Y2SiO4Se (Pbcm): calculated and measured properties

Density. Calculations give 5.14 g/cm³ with r2SCAN meta-GGA and 5.16 g/cm³ with HSE06 hybrid DFT. Experiment gives 5.187 g/cm³ (orthorhombic, calculated from X-ray cell).